When the trigonal ZrSe2(0001)/zircon-type HfSiO4(101) heterojunction, coincidence cell 2 is calculated with r2SCAN+rVV10 with HSE06 band edges, the ΔE_v (ZrSe2 relative to HfSiO4) is 0.901 eV and the ΔE_c (ZrSe2 relative to HfSiO4) is -5.54 eV.

When Fm-3m Rb2Se(110) on Pm-3m SrTiO3(110) is calculated with r2SCAN+rVV10 with HSE06 band edges, the ΔE_v (Rb2Se relative to SrTiO3) is 1.51 eV and the ΔE_c (Rb2Se relative to SrTiO3) is 0.806 eV.

When the tetragonal TeO2(101)/trigonal CaSb2O6(11-20) heterojunction is calculated with r2SCAN+rVV10 with HSE06 band edges, the ΔE_v (TeO2 relative to CaSb2O6) is 1.56 eV and the ΔE_c (TeO2 relative to CaSb2O6) is 0.883 eV.

We ran r2SCAN+rVV10 with HSE06 band edges on the monoclinic As2Se3(010)/monoclinic SrSiO3(100) heterojunction, coincidence cell 3 and found that its ΔE_v (As2Se3 relative to SrSiO3) is 1.98 eV and its ΔE_c (As2Se3 relative to SrSiO3) is -2.51 eV.

We ran r2SCAN+rVV10 with HSE06 band edges on P-3m1 HfSe2(0001) on P41212 TeO2(110) and found that its ΔE_v (HfSe2 relative to TeO2) is -0.0223 eV and its ΔE_c (HfSe2 relative to TeO2) is -3.15 eV.

We ran r2SCAN+rVV10 with HSE06 band edges on Pnma BaH2(011) on P42/mnm TiO2(110) and found that its ΔE_v (BaH2 relative to TiO2) is 1.31 eV and its ΔE_c (BaH2 relative to TiO2) is 1.82 eV.

We ran r2SCAN+rVV10 with HSE06 band edges on the cubic MgSe2(100)/cubic NaBr(100) heterojunction, coincidence cell 2 and found that its ΔE_v (MgSe2 relative to NaBr) is 1.30 eV and its ΔE_c (MgSe2 relative to NaBr) is -1.37 eV.

When Pm-3m CsPbBr3(100) on Fd-3m Ge(100) is calculated with r2SCAN+rVV10 with HSE06 band edges, the ΔE_v (CsPbBr3 relative to Ge) is -0.572 eV and the ΔE_c (CsPbBr3 relative to Ge) is -0.221 eV.

When Fm-3m CaF2(110) on P-43m Cu3VS4(110) is calculated with r2SCAN+rVV10 with HSE06 band edges, the ΔE_v (CaF2 relative to Cu3VS4) is -4.75 eV and the ΔE_c (CaF2 relative to Cu3VS4) is 2.74 eV.

When the rhombohedral CuAlO2(01-12)/orthorhombic BaMgF4(010) heterojunction is calculated with r2SCAN+rVV10 with HSE06 band edges, the ΔE_v (CuAlO2 relative to BaMgF4) is 5.29 eV and the ΔE_c (CuAlO2 relative to BaMgF4) is -0.673 eV.

We ran r2SCAN+rVV10 with HSE06 band edges on the orthorhombic SrBi2Ta2O9(100)/kesterite Cu2ZnSnS4(001) heterojunction, coincidence cell 3 and found that its ΔE_v (SrBi2Ta2O9 relative to Cu2ZnSnS4) is -2.38 eV and its ΔE_c (SrBi2Ta2O9 relative to Cu2ZnSnS4) is 0.0232 eV.

When the cubic C(100)/HfO2(001) [Pbca] heterojunction is calculated with r2SCAN+rVV10 with HSE06 band edges, the ΔE_v (C relative to HfO2) is 3.60 eV and the ΔE_c (C relative to HfO2) is 2.90 eV. In the lab, C on HfO2 shows a Schottky barrier for electrons of 2.05 eV (graphene contact). In the lab, the interface of C with HfO2 shows a valence band offset of 2.6 eV (C's edge is the higher, 120 C ALD film on H-terminated diamond).

When the cubic Li2Te(111)/tetragonal TeO2(110) heterojunction, coincidence cell 2 is calculated with r2SCAN+rVV10 with HSE06 band edges, the ΔE_v (Li2Te relative to TeO2) is 2.22 eV and the ΔE_c (Li2Te relative to TeO2) is 1.01 eV.

When F-43m BN(100) on Cmcm Sr3Sn2O7(100) is calculated with r2SCAN+rVV10 with HSE06 band edges, the ΔE_v (BN relative to Sr3Sn2O7) is 2.21 eV and the ΔE_c (BN relative to Sr3Sn2O7) is 3.87 eV.

We ran r2SCAN+rVV10 with HSE06 band edges on the orthorhombic YCuS2(100)/tetragonal CuInS2(101) heterojunction and found that its ΔE_v (YCuS2 relative to CuInS2) is -0.511 eV and its ΔE_c (YCuS2 relative to CuInS2) is 0.952 eV.

When the cubic ZnFe2O4(100)/cubic InP(100) heterojunction is calculated with r2SCAN+rVV10 with HSE06 band edges, the ΔE_v (ZnFe2O4 relative to InP) is -0.947 eV and the ΔE_c (ZnFe2O4 relative to InP) is 0.559 eV.